Calculated properties

Formula & Case & Method & Remark & Result \\
\hline
MoOI2 adsorbed on Si-terminated tetragonal MoSi2(112) & - & rev-vdW-DF2 & this method missed its lab check on binding energies; some starts fell apart, so it may be short-lived & harmonic ΔG_ads at 200 °C, 10 Pa -3.04 eV; harmonic ΔG_ads at 300 °C, 10 Pa -2.73 eV; harmonic ΔG_ads at 400 °C, 10 Pa -2.42 eV \\
the reaction chain-C6* → CCCCC* + C* on Si-terminated C54-TiSi2(111) & chain-C6: a chain of bare carbon atoms & harmonic transition-state theory on RPBE//rev-vdW-DF2 & the surface itself rearranges & base-10 logarithm of the forward reaction rate constant in s⁻¹ at 200 °C -1.1; base-10 logarithm of the forward reaction rate constant in s⁻¹ at 300 °C 1.5; base-10 logarithm of the forward reaction rate constant in s⁻¹ at 400 °C 3.3; base-10 logarithm of the per-site reverse rate constant in s⁻¹ at 300 °C and unit coverages -0.9 \\
SiO2 on strain-relaxed Si0.5Ge0.5(001) & O atom (bonded to 2 Si at 1.59 to 1.66 Å with an angle of 134°; 3.4 Å from the defect's centre; 1.5 Å into the amorphous SiO2 from the interface) at a Ge dangling bond (backed by two Si and one Ge) (charge -1; 0.3 Å into the Si0.5Ge0.5 from the interface) in a stack & r²SCAN ΔSCF on HSE06 geometries & atoms' shifts narrowly missed their lab check; one small model of the interface; the alloy is an ordered stand-in & O 1s CLS vs. mean BE inside defect-free a-SiO2 -1.54 eV \\
rutile TiO2 with 1 Al for Ti and 1 Ta for Ti in 8 formula units & lowest arrangement found, (101) film clamped to the lattice of IrO2, space group P1, the ideal rutile cell's axes & DFT-PBEsol & the same calculation in PBEsol on the r2SCAN+rVV10 structure missed its lab check; for one orientation of the dopants & clamped-ion permittivity ε∞,a 6.62; high-frequency dielectric constant along b 6.40; optical permittivity ε∞ along c 7.49 \\
AlH(CH3)2I on the Al-terminated (110) surface of Al3Ti & - & rev-vdW-DF2 & a bond is so stretched that an adsorbate may be little more than its pieces; some starts fell apart, so it may be short-lived & net charge of the adsorbed species by Bader analysis -1.10 e; work function shift on adsorption at 1 adsorbate per 1.4 nm² 0.12 eV; top harmonic vibrational frequency of the adsorbed species 2996 cm⁻¹ \\
GaF3(01-12) slab at its fivefold-coordinated site & reaction Ga* + 3 F* + SiI4(g) → Ga vacancy + GaF2I(g) + SiFI3(g) at a top Ga atom (originally bonded to 5 F), in-plane supercell area: 2.01 nm2 & r²SCAN+rVV10 & this method missed its lab check on which materials etch & energy change of the overall reaction per etched atom 3.54 eV \\
amorphous multicomponent oxide with In, Ga and Zn cations in a mole ratio of 1:1:2 & O atom (bonded to 1 In, 1 Ga and 2 Zn at 1.89 to 2.15 Å), defect-free quenched configuration #5 & HSE06 on r²SCAN geometries & such values missed their lab check; a learned potential made the glass & NQCC C_Q for ¹⁷O -3.12 MHz \\
bare Ru(0001) & reaction Ru(EtCp)2 → C14H17Ru* + H* (by C-H scission; Ru(EtCp)2 = bis(ethylcyclopentadienyl)ruthenium) at a full inhibitor layer of (dimethylamino)trimethylsilane (bound by SiMe3(NMe2) → SiC5H14N* + ½ H2; 1.9 per nm²), 1.57 nm² cell & r²SCAN+rVV10 & not checked against measurements; the inhibitors move aside, over an unknown barrier & ΔE_rxn (separated reactants → adsorbed products) -0.47 eV \\